First-principles data

Compound  Symmetry  System  Theory  Remark  Result  experimental value
ZnSiCS  -  film with its surfaces parallel to the (112̄0) planes, thickness: approx. 8 Å, indexing: ordered cell, substitution: Te for outermost S  GGA-PBEsol  -  mean nearest-neighbour distance 1.998 Å; separation of the outermost nuclei along the surface normal 8.660 Å; separation between a replacement atom and the closest atom in the rest of the thin film 2.502 Å  -
Ag₂Al₅  R3̄m  Al-site Cd (site 1 of 3), dopant: Cd, 20%  GGA-PBE  -  density of states N(E) averaged over approximately EF ± 0.4 eV 0.333 states/eV per atom  -
monoclinic GaAlO3  C2/m  Cl substituting for O (next to 3 Al and 1 Ga), 16.7% Cl  GGA-PBEsol  doubtful: the k-mesh, or the interpolation on it, may be too coarse  net spin magnetic moment per cell 0.111 Bohr magnetons; highest spin magnetic moment among all atomic sites 0.037 Bohr magnetons  -
PbFe2SnO6  R3  Bi substituting for Pb, 1 in 4  GGA-PBEsol  -  unit-cell parameter a 5.394 Å; c-axis length 14.07 Å; avg. dopant–NN distance (6 neighbors) 2.379 Å; ΔV/V (per-atom volumes) 0.076 %  -
CdZnSSe  P3m1  neutral Cd vacancy (next to 3 S and 1 Se), 32-atom cell  GGA-PBEsol  doubtful  net spin magnetic moment per cell 0.207 Bohr magnetons; highest spin magnetic moment among all atomic sites 0.048 Bohr magnetons  -
ordered Si₀.₅Ge₀.₅(010) surface  Amm2  13.9-Å-thick slab passivated with hydrogen  DFT-LDA  doubtful: it includes the strain energy of another functional's geometry  γ (relative to bulk and molecular H₂) 0.188 J m-2  -
CeTiS₂(112̄0) surface  R3̄m  film thickness 5.6 Å  GGA-PBEsol  -  mean nearest-neighbour distance 2.474 Å; film thickness t from the outermost nuclear positions 3.890 Å; smallest interatomic separation 2.320 Å  -
antifluorite Li2S  Fm-3m  Cl substituting for S, 12.5% Cl  HSE06 hybrid DFT  -  calculated largest spacing between adjacent energy levels near the Fermi level 3.889 eV; calculated E_gap (HOMO-LUMO) 0.000 eV  -
WPt3  I4/mmm  (100) surface, 7.8 Å film  GGA-PBEsol  doubtful: it includes the strain energy of another functional's geometry  surface energy γ 2.74 J m-2  -
AgInSe2  P4/nmm  neutral Ag vacancy, 32-atom cell  GGA-PBE  -  density of states N(E) averaged over approximately EF ± 0.4 eV 0.326 states/eV per atom  -
In4GaAs2Sb3  Cm  (010) surface, 8.9 Å film  GGA-PBEsol  -  ionization potential 4.68 eV  -
Li₂ScInO₄  I4̄m2  Li-site Zn (site 1 of 2), substitution level 1/8  GGA-PBEsol  -  calculated largest spacing between adjacent energy levels near the Fermi level 2.340 eV; calculated E_gap (HOMO-LUMO) 0.000 eV  -
BaPbNb₂O₆  P4/mmm  -  GGA-PBEsol  -  unit-cell parameter a 4.056 Å; c-axis length 8.128 Å; calculated density 7.778 g/cm^3; mean nearest-neighbour distance 2.194 Å; mean Nb–neighbor distance (6 nearest neighbors) 2.029 Å  -
stannite-type copper cadmium tin selenide  -  neutral Se antisite on the Cu site, simulation box of 32 atoms  GGA-PBEsol  -  mean outward relaxation of the nearest neighbours around the defect 0.280 Å; maximum host-atom displacement 1.453 Å  -
InGaZnO₄ (IGZO)  R3m  Ga-site Hg, substitution level 1/4  GGA-PBE  -  calculated largest spacing between adjacent energy levels near the Fermi level 0.527 eV; calculated E_gap (HOMO-LUMO) 0.000 eV  undoped InGaZnO4 (phase not stated): band gap 3.4 eV
Hf₂ZrTiN₄  Cmmm  -  PET-MAD-S 1.6 (machine-learned potential)  -  Hill-averaged shear modulus GH 136.4 GPa; VRH Young's modulus 340.4 GPa; VRH Poisson's ratio 0.248  -
CdI2-type magnesium iodide  -  isolated sheet, 2 monolayers  PBE+D3(BJ)  -  calculated bandgap energy 3.59 eV  -
Zn₂Sn₃O₈  P6₃mc  Zn-site Sb (4-fold site), substitution level 1/4  r2SCAN meta-GGA  -  unit-cell parameter a 6.412 Å; avg. dopant–NN distance (4 neighbors) 2.181 Å; ΔV/V (per-atom volumes) 4.933 %  -
CaSiGe  P3m1  -  r2SCAN meta-GGA  -  density of states N(E) averaged over approximately EF ± 0.4 eV 0.111 states/eV per atom  -
monoclinic InGaO₃(100) surface  -  film thickness 12.7 Å  GGA-PBEsol  -  calculated bandgap energy 1.81 eV  bulk InGaO3 (β-Ga2O3 type, C2/m): band gap 3.3 eV (approximate)
BiSb₇  R3m  neutral vacancy on the Sb sublattice (site 1 of 3), Sb-rich limit, 32-atom supercell  LAK  doubtful: it includes the strain energy of another functional's geometry  formation enthalpy 1.30 eV  -
GaAl₅Sb₃As₃  Pm  -  SevenNet-l3i5 (machine-learned potential)  -  K0 57 GPa  -
Sc₂SnO₅(001) surface  Cmcm  film thickness 10.4 Å  DFT-LDA  -  electron affinity 2.47 eV  -
TaWSSe3  P3m1  neutral Ta vacancy, 24-atom cell, from the pure elements  PET-OMAD-S (machine-learned potential)  doubtful: it includes the strain energy of another functional's geometry  formation enthalpy 4.27 eV  -